DFT results

molybdenum triboride (R-3m); BLYP; formation energy: -0.3 eV per atom
cinnabar-type mercury selenide, under biaxial strain of +3% in the (11-20) plane, other dimensions fixed; HSE06+D3(BJ); calculated band gap: 1.5 eV [lab value: unstrained HgSe (F-43m): band gap 0.0 eV (zero-gap material)]
Ga3P2Sb (P-4m2); DFT (r2SCAN); formation energy: -0.4 eV per atom
C4GeSi3Sn2 (R3m), P = 6 GPa; MS-PBEl; density of states within about 0.2 eV of the Fermi level: 0.104 states/eV per atom
TaIrCo (P63/mmc); optB88-vdW; density of states within about 0.2 eV of the Fermi level: 0.775 states/eV per atom
LuPd2Au (C2/m); MS-B86bl; density of states within about 0.4 eV of the Fermi level: 0.202 states/eV per atom
GeSe4Sn (C2/m), (100) plane strained biaxially by -0.75%; HSE06+D3(BJ); calculated smallest direct gap: 1.028 eV
GeSe5Sr4 (I4); PET-OMAD-S (machine-learned potential); formation energy: -1.7 eV per atom
BeCd3Te4 (I-42m); hybrid DFT (HSE06); calculated band gap: 2.0 eV
Co2NiPt (I4/mmm), (100) plane strained biaxially by -1%; hybrid DFT (HSE06); net magnetic moment: 1.4 μB per atom
Zr3Rh (Pm-3n); AM05; formation energy: -0.3 eV per atom
Cu2LaLuO2Te2 (P4mm); B1WC; calculated band gap: 2.1 eV
Ge6O8Si (F-43m); DFT (PBEsol) (remark: doubtful); hole mass (harmonic mean over directions): 3.986 m_e
ReRhZr2 (P4/mmm); PBEsol+SOC; density of states within about 0.2 eV of the Fermi level: 0.320 states/eV per atom
Al2Ni5Zn (Cmmm); SevenNet-l3i5 (machine-learned potential); bulk modulus: 181 GPa
Al2B3N5 (Imm2), P = 9 GPa; DFT (r2SCAN); lattice constant a: 2.729 Å; lattice constant b: 13.59 Å; lattice constant c: 3.967 Å; density: 3.531 g/cm³; mean distance to the nearest neighbour: 1.624 Å; shortest distance from N to its first shell of neighbours: 1.566 Å
CaO3Sr2 (P-3m1); PBEsol+D3 (remark: doubtful: it includes the strain energy of another functional's geometry); formation energy: -2.9 eV per atom
CuPdSr2 (R3m); AM05; density of states within about 0.2 eV of the Fermi level: 0.665 states/eV per atom; mean Fermi velocity: 4.667 10⁵ m/s
C2TiW (R3m); DFT (PBEsol) (remark: without LO-TO splitting); highest zone-center phonon frequency: 753 cm⁻¹
Bi2Te3-type indium(III) telluride (R-3m), uniaxial strain ε = -2.4% along [0001]; HSEsol; density of states within about 0.2 eV of the Fermi level: 0.174 states/eV per atom
SrPtGa2 (R-3m); DFT (PBEsol); bulk modulus: 69 GPa
Cu2Sc (P6/mmm), constrained to the ScZn2 lattice; DFT (PBEsol); resistivity times mean free path, ρλ (in the basal plane): 7.769 10⁻¹⁶ Ω m²; resistivity times mean free path, ρλ (along c): 15.61 10⁻¹⁶ Ω m²
Al3GaSe2S2 (Pm); HSE06+D3; calculated band gap: 2.1 eV
GeO8Si3 (Pmmm); evGW@r2SCAN; calculated band gap: 7.8 eV
Ge2SrZn2 (P-3m1); WC; density of states within about 0.2 eV of the Fermi level: 0.497 states/eV per atom
Mg2SiSe4 (I-42m); DFT (PBEsol); mean electron effective mass: 0.24 electron masses
AgAl2C2Cl8CuO2 (P1); HSE06+D3(BJ); calculated band gap: 5.4 eV
AlInP2 (P-4m2), (001) plane strained biaxially by +3%; DFT (r2SCAN); strain normal to the (001) plane: -3.254 %
LaPtSi (I4_1md), (001) plane strained biaxially by -1.5%; DFT (r2SCAN); volume: 22 Å³ per atom
cesium lead chloride (R-3c); hybrid DFT (HSE06); calculated smallest direct gap: 3.131 eV
Na3HgF6 (R3), at 12 GPa; BLYP; volume: 12 Å³ per atom
beta-tin (I4_1/amd), (100) plane strained biaxially by -0.8%; MACE-MPA-0 (machine-learned potential) (remark: without LO-TO splitting); highest zone-center phonon frequency: 111 cm⁻¹ [lab value: Sn (β-Sn, I41/amd): highest zone-centre phonon 126.6 cm⁻¹ (Γ5 mode, zero-pressure value of fit to pressure data, Raman spectroscopy)]